{"compound": "N2 O1 Si2", "system": "recoil event initiated on the oxygen sublattice, sinoite lattice with c < b < a, 2-fold Si-coordinated site, cell size 200 atoms, temperature 0 K, [-0.18 0.26 1] knock-on, 61° off the vector to a bonded neighbour, N atom 2.5 Å ahead with a lateral offset of 1.3 Å", "method": "r²SCAN molecular dynamics", "remark": "not checked against measurements", "E_stored (relaxed defects, E_PKA = 18.8 eV) [eV]": 7.46, "E_stored (relaxed defects, E_PKA = 20.6 eV) [eV]": 8.59}
{"compound": "hydroxylated alpha-Al₂O₃ (0001) surface with 15.3 bridging OH groups per square nanometre", "system": "reaction O-SiMe3* + [AlMe2(OiPr)]2 → O-Al2Me3(OiPr)2* + SiMe4 (inhibitor's displacement; following O-H* + SiMe3(NMe2) → O-SiMe3* + HNMe2; the grafted Si is bonded to one O of the surface), 1.37 nm² surface cell", "method": "RPBE//r²SCAN+rVV10", "remark": "not checked against measurements", "Ea (relative to the adsorbed state) [eV]": 3.95, "ETS relative to separated reactants [eV]": 4.44, "activation energy of the reverse reaction starting from the adsorbed products [eV]": 3.77, "overall energy barrier including desorption (largest rise from any state to a later one) [eV]": 4.44}
{"compound": "W(110)/w-Al₀.₆₇Sc₀.₃₃N(0001)/W(110) capacitor in short circuit", "system": "8 cation planes thick, ordered alloy with zigzag chains of the rarer cation, bcc W strained to fit the film, abrupt single-domain model, with 2/3 N added for each outermost cation at its top interface, at the bottom electrode", "method": "PBEsol on r²SCAN+rVV10 geometries", "remark": "the same calculation in r2SCAN+rVV10 missed its lab check; an electrode reconstructed; includes any change in the interface's bonding", "electron barrier with polarization pointing away from the electrode minus that with it pointing toward the electrode [eV]": -0.45}
{"compound": "oxygen diffusion from below toward the Rh(111) surface", "system": "most weakly bound atom of a 14.2 atoms/nm² O adlayer (8 per cell), the rest remaining adsorbed, from its most stable site at a depth of 2.15–4.3 Å to its most stable subsurface site within 2.15 Å of the surface", "method": "r²SCAN+rVV10 on rescaled rev-vdW-DF2 geometries", "remark": "not checked against measurements; the slab may have a lower magnetic state", "zero-point-exclusive overall barrier height [eV]": 1.36}
{"compound": "Mo2C", "space_group": "Pbcn", "system": "O migration by the interstitial mechanism", "method": "RPBE on rescaled r²SCAN geometries", "remark": "not checked against measurements; the lowest interstitial has a host atom off its site, which may take a high barrier to reach; in the undisturbed crystal it would dissolve less, bind to vacancies more strongly and perhaps move faster; reaching this path from the most stable site may cost more", "classical energy barrier to three-dimensional migration (no ZPE) [eV]": 1.94, "migration energy Em for three-dimensional diffusion including r2SCAN ZPE [eV]": 1.91}
{"compound": "*Si₃H₈ + *Br → *SiH₃SiH₂SiH₂ + *HBr over Si-terminated HfSi(210) (cell axes b < c < a)", "method": "rev-vdW-DF2", "remark": "not checked against measurements; an adsorbate has partly split", "ΔrE for separately adsorbed species [eV]": 1.21}
{"compound": "shorted capacitor of wurtzite Al0.67Sc0.33N (0001) on Pt(111) and under Hf-ended HfN(111)", "system": "8 cation planes thick, ordered alloy with zigzag chains of the rarer cation, fcc Pt and rock-salt HfN strained to fit the film, abrupt single-domain model, polarized toward the top interface", "method": "RPBE on r²SCAN+rVV10 geometries", "remark": "not checked against measurements; a band edge may be pinned at the Fermi level", "electric field across the film thickness (negative when opposing the polarisation) [MV/cm]": -7.0}
{"compound": "alpha-quartz SiO₂", "system": "C-K pair (C_{O}–Kᵢ), charge +1, spin 1, about C1 symmetry, nucleus: Si with 4 O at 1.61 to 1.62 Å, 4.32 Å from the atom with the most spin", "method": "PBEsol on HSE06 geometries", "site spin magnetisation (Voronoi-cell integration) [electrons]": 0.003}
{"compound": "gas-phase ion-pair formation e⁻ + V(NtBu)H3 → VH3⁻ + NtBu⁺ (rearranged) + e⁻", "method": "r²SCAN-D4//ωB97X-D3(BJ)", "remark": "not checked against measurements; the double hybrid and the other functionals disagree", "0 K thermochemical limit for the reaction [eV]": 8.94}
{"compound": "hydroxylated monoclinic HfO2(-111), with 2.3 terminal OH, 2.3 bridging OH and 2.3 H2O per nm²", "system": "surface O atom (bonded to 3 Hf, and to Si of the adsorbate; 1.4 Å below the adsorbate-free surface's top heavy atom) beside reacted SiCl4 (split into Cl3Si (on Hf and O) and Cl (with no bond to the surface)), coverage 0.76 per nm²", "method": "PBEsol ΔSCF on r²SCAN+rVV10 geometries", "remark": "its lab check passed, but had no case like this; other products may be lower", "BE(O 1s) relative to E_vac of the surface prior to adsorption (single-line experimental calibration) [eV]": 535.52, "O 1s chemical shift referenced to the substrate's own O 1s line [eV]": 0.63}
{"compound": "zircon-type HfSiO₄", "system": "F-La pair (F_{O}–La_{Hf}), charge 0, Cs symmetry, local vibrational mode: the only one, mainly a stretch of Si-F, in a phonon gap", "method": "r²SCAN", "proportion of the vibrational mode's kinetic energy localised on the fluorine of the defect": 0.63, "squared amplitude of the normalized mass-weighted eigenvector on a Si atom 1.64 Å from the defect F": 0.31, "tilt of the defect F atom's oscillation direction away from the c-axis [degrees]": 61}
{"compound": "4H-SiC", "system": "N-N pair (N_{C}–Nᵢ), minimum-energy configuration at every charge state", "method": "r²SCAN", "remark": "the pair may not be bound; not checked against measurements", "Ω_rel for q = +2 with EF at the valence-band maximum [Å³]": 7.9, "V_rel (q = +2, EF = CBM) [Å³]": 8.6, "linear strain dependence of the formation energy under in-plane biaxial tension on (001), defect charge +2, Fermi level pinned at the valence band edge [meV/%]": -273, "lowest slope of formation energy vs. tensile strain among defect orientations, uniaxial stress along [100], charge +2, Fermi level at the valence band maximum [meV/%]": -150, "maximum strain derivative of the defect formation energy over orientations, uniaxial tension along [100], charge state +2, Fermi level at the VBM [meV/%]": -27}
{"compound": "β-phase Si₃N₄(0001) with surface densities of 6.0 nm⁻² for chlorine and 6.0 nm⁻² for NH", "system": "etch step (*N)2(*NH)SiCl + Cl2(g) → (*N)(*NH)SiCl2 + *NCl (Cl2 breaking the Si-N back bond (to *N)), 1.50 nm² surface cell", "method": "r²SCAN+rVV10", "remark": "not checked against measurements", "E_ads of the reactant prior to reaction (more negative = stronger binding) [eV]": -0.19, "energy of the product relative to the separated reactants [eV]": 2.81}
{"compound": "O-precovered Ru(0001) (0.25 ML, hcp sites, 2×2)", "system": "O atom (bonded to S, and to Ru of the surface) of intact adsorbed SOCl2, 0.99 nm⁻² coverage", "method": "PBEsol ΔSCF on r²SCAN+rVV10 geometries", "remark": "at best metastable, as a reacted form is lower", "binding energy of the O 1s photoemission line (zero at the Fermi level, calibrated using one measured line) [eV]": 531.84}
{"compound": "orthorhombic (Pca2_1) Hf₀.₅Zr₀.₅O₂(001) ferroelectric capacitor with Mo(110) electrodes at zero bias", "system": "8 cation planes thick, ordered alloy, bcc Mo strained to fit the film, abrupt single-domain model, polarization counted from cubic fluorite, with Ru in place of the metal of the electrode's first plane at its top interface, polarized away from the top interface, at the interface that the polarization points away from", "method": "r²SCAN+rVV10", "remark": "not checked against measurements", "d_int (last cation plane of the film to first plane of the electrode) [angstrom]": 2.81, "interface-plane rumpling on the electrode side [angstrom]": 0.36, "net charge of the nearer electrode half by Bader partitioning, normalised to interface area [e/nm²]": 1.61, "mean Bader charge on the outermost oxygen atoms of the film [e]": -1.17, "maximum protrusion of film oxygen beyond the film's outermost cations [angstrom]": 1.30}
{"compound": "BP", "space_group": "F-43m", "system": "in shear on (111) along [11-2], other stresses relaxed", "method": "HSE06 on r²SCAN geometries", "remark": "on a coarse k-mesh that may miss the band edges", "energy gap Eg at the strain of maximum r2SCAN stress [eV]": 0.00}
{"compound": "baddeleyite (ZrO₂)", "system": "substitutional Pt on the Zr site, charge -3, spin 1/2, about C1 symmetry, nucleus: Zr with 7 O at 2.08 to 2.31 Å and 1 Pt at 2.79 Å, 2.79 Å from the atom with the most spin", "method": "DD-PBE0 on HSE06 geometries", "remark": "this charge is never the stable one", "site spin magnetisation (Voronoi-cell integration) [electrons]": 0.007}
{"compound": "the first transition state in the aqueous cleavage of the Si-Si bond of SiH3-SiH3 (a cluster model of silicon) by F⁻", "system": "6 further explicit waters, etchant at 1 mol/L, associative path; at this point: Si-F forms", "method": "B3LYP-D4/C-PCM", "internuclear distance of the scissile Si–Si bond to the leaving group [angstrom]": 2.335, "magnitude of the imaginary vibrational frequency [cm^-1]": 67, "internuclear distance of the nascent Si–F bond [angstrom]": 2.355, "∠(forming bond, bond to LG) [degrees]": 74}
{"compound": "h-BN", "system": "Si-vacancy pair (Si_{B}–V_{B}), at the measured lattice, charge -2, atom: B with 4 N at 1.54 to 1.63 Å, 2.9 Å from the defect", "method": "PBEsol ΔSCF on r²SCAN geometries", "remark": "such values missed their lab check, which had only other elements", "ΔBE(B 1s) vs. defect-free bulk [eV]": -1.47}
{"compound": "amorphous 3:1:2 indium-gallium-zinc oxide", "system": "O atom (bonded to 1 In and 2 Zn; 2.51 Å from the defect) at interstitial H (charge -1; as H on metal; nearest metals Ga at 1.7 Å, In at 1.9 Å, In at 2.3 Å, Zn at 3.2 Å and Ga at 3.5 Å)", "method": "r²SCAN", "remark": "such values missed their lab check; a learned potential made the glass; usually not the lowest form at this charge", "C_Q (e²qQ/h) of ¹⁷O [MHz]": 4.37, "quadrupole asymmetry parameter η": 0.38}
{"compound": "Mo", "space_group": "Im-3m", "system": "periodically ordered alloy containing 1 Nb_Mo per 16 Mo lattice sites, neutral Mo₁₅Nb supercell, space group Pm-3m, uniaxial tension along [100], transverse stresses relaxed", "method": "PBEsol", "true stress at 1% elongation [GPa]": 3.86, "true stress at 2.5% elongation [GPa]": 9.17, "true stress at 5% elongation [GPa]": 17.0, "true stress at 7.5% elongation [GPa]": 23.7, "true stress at 10% elongation [GPa]": 28.3, "true stress at 11.2% elongation [GPa]": 29.5}
{"compound": "amorphous In-Ga oxide (In:Ga = 2:1)", "system": "O atom (neighbours Ga at 1.86 Å (which has 4 O), In at 2.16 Å (6 O), In at 2.16 Å (6 O)), defect-free, quenched sample 1, rearranged to a lower form, 1 eV broadening, energy scale calibrated to ZnO's measured peak", "method": "LAK with a full core hole on r²SCAN geometries", "remark": "not checked against measurements; a learned potential made the glass", "O K-edge XANES peak height (absolute cross section, peak 1 of 5) [Mb]": 1.04, "peak absorption cross section at the oxygen K edge (2nd peak out of 5) [Mb]": 0.78, "O K-edge absorption cross section at the 3rd of 5 peaks [Mb]": 0.48, "σ_abs at the 4th of 5 O K-edge maxima [Mb]": 0.52, "σ_abs at the 5th of 5 O K-edge maxima [Mb]": 0.50}
{"compound": "Si dangling bond with one O and two C back-bonds close to the interface between a SiO₂ overlayer and 3C-SiC(001)", "system": "0.8 Å into the 3C-SiC from interface 1", "method": "HISS", "remark": "one site in one model; the same calculation in HSE06 failed its lab check", "defect effective U parameter centered on charge state 0 [eV]": 1.14}
{"compound": "amorphous HfF4", "system": "reaction Hf(OCH3)3* + F* + Si(CH3)3(OCH3)(g) → Hf(OCH3)4* + SiF(CH3)3(g) at a top Hf atom (originally bonded to 6 F), 1.39 nm² cell", "method": "ωB97M-V//r²SCAN+rVV10", "remark": "not checked against measurements; a state may be metastable; one site of one small amorphous model", "reaction energy of the ligand's uptake [eV]": -0.05}
{"compound": "one Mg adatom at the triangular-microfaceted B step of the Pt(111) surface", "method": "transition-state theory on r²SCAN+rVV10 with PBEsol's prefactor", "remark": "this method missed its lab check on barriers; the slab's magnetism may be an artefact", "downhill hop rate across the step edge, per path, 25 °C [s⁻¹]": 7400, "downhill hop rate across the step edge, per path, 100 °C [s⁻¹]": 400000, "downhill hop rate across the step edge, per path, 250 °C [s⁻¹]": 3.8e+07, "downhill hop rate across the step edge, per path, 400 °C [s⁻¹]": 4.8e+08}
{"compound": "amorphous In-Ga-Zn oxide (In:Ga:Zn = 2:1:2)", "system": "O atom (bonded to 3 In and 1 Ga; 2.49 Å from the defect) at an O vacancy (charge 0; the missing O was bonded to 2 In and 1 Ga; nearest metals In at 1.5 Å, In at 2.0 Å, Ga at 2.1 Å, Ga at 3.2 Å and Zn at 3.4 Å)", "method": "r²SCAN", "remark": "not checked against measurements; a learned potential made the glass; with the core hole its sign may differ", "O 1s XPS binding energy shift (initial-state approximation) referenced to the mean of all O sites in the defect-free film [eV]": 0.06, "initial-state O 1s core-level binding energy shift relative to the same atom in the defect-free structure [eV]": 0.38}
{"compound": "V_O–N complex near the a-Al₂O₃/β-Ga₂O₃(-201) interface", "system": "at a depth of 1.1 Å in amorphous Al₂O₃ from interface 1", "method": "HISS", "remark": "one site in one model; a lower structure may be missing; not checked against measurements", "N binding energy at fixed charge state q = +2 (free-atom reference, positive = bound) [eV]": 3.35, "binding energy (positive if bound) relative to a free N atom (Fermi level at the VBM of β-Ga2O3) [eV]": 4.47, "binding energy (positive if bound) relative to a free N atom (Fermi level at mid-gap of β-Ga2O3) [eV]": 3.41}
{"compound": "indium zinc oxide (amorphous, 1 In per 5 Zn)", "system": "O atom (bonded to 4 Zn; 2.65 Å from the defect) at an O vacancy holding two H (charge 0; as two H on metals; the missing O was bonded to 4 Zn; nearest metals Zn at 1.9 Å, Zn at 1.9 Å, Zn at 2.3 Å, Zn at 2.4 Å and Zn at 3.1 Å)", "method": "r²SCAN", "remark": "such values missed their lab check; a learned potential made the glass", "C_Q (e²qQ/h) of ¹⁷O [MHz]": 2.03, "quadrupole asymmetry parameter η": 0.70}
{"compound": "alpha-Ge", "system": "C-N pair (C_{Ge}–N_{Ge}), minimum-energy configuration at every charge state", "method": "HSE06", "shift of the defect formation energy on -1.5% hydrostatic volume change, q = -2, Fermi level pinned at the valence band maximum [meV]": -102, "shift of the defect formation energy on +1.5% hydrostatic volume change, q = -2, Fermi level pinned at the valence band maximum [meV]": 79, "change in defect formation energy at -2% biaxial strain in the (001) plane, most favorable orientation, charge state -2, Fermi level at the VBM [meV]": -684, "change in defect formation energy at +2% biaxial strain in the (001) plane, most favorable orientation, charge state -2, Fermi level at the VBM [meV]": -406, "formation energy at -1% strain under [110] uniaxial stress relative to the unstrained crystal, charge state -2, energetically most favourable orientation, Fermi level at the valence band maximum [meV]": -324, "formation energy at +1% strain under [110] uniaxial stress relative to the unstrained crystal, charge state -2, energetically most favourable orientation, Fermi level at the valence band maximum [meV]": -138}
{"compound": "indium gallium oxide (amorphous, 1 In per 5 Ga)", "system": "O atom (neighbours Ga at 1.83 Å (which has 4 O), Ga at 1.95 Å (5 O), Ga at 2.00 Å (4 O), In at 2.62 Å (6 O)), pristine structure from quench run 5, 1 eV line broadening, absolute energy scale set by the measured peak of ZnO", "method": "r²SCAN with a full core hole", "remark": "such values missed their lab check; a learned potential made the glass", "O K-edge absorption onset at a cross section of 0.25 Mb [eV]": 532.44, "O K-edge XAS centroid (528–548 eV) [eV]": 538.93, "energy of the 1st of 3 peaks in the oxygen K-edge X-ray absorption spectrum [eV]": 535.0, "energy of the 2nd of 3 peaks in the O K-edge XANES [eV]": 540.5, "O K-edge photoabsorption peak location (no. 3 of 3) [eV]": 543.1}
{"compound": "uncovered (110) surface of SnO₂ with the rutile structure", "system": "ordered monolayer of the thiol C11H25NS (R-SH → RS* + H*, R = 11-aminoundecyl, H* on a surface anion)", "method": "BEEF-vdW on rev-vdW-DF2 geometries", "remark": "this kind of calculation missed its lab check; sensitive to the slab's thickness", "packing density with the lowest energy per molecule among 2.33, 3.11 and 4.66 [molecules/nm²]": 2.33}
{"compound": "aqueous [MoO2(C2HO4)(C2H2O4)(C2O4)]⁻", "system": "octahedral, singlet, ligand bound by 4 carboxyl O, protonated at carboxyl O ×3; ligand, in any protonation state: oxalate", "method": "B3LYP-D4/C-PCM with 12 explicit outer waters", "Mo–O(ligand carboxyl) bond distance (mean) [angstrom]": 2.143, "mean Mo–O(oxido) bond length [angstrom]": 1.694, "number of H-bonds donated to outer-shell waters": 3, "number of hydrogen bonds donated to the solute by outer-shell water molecules": 6}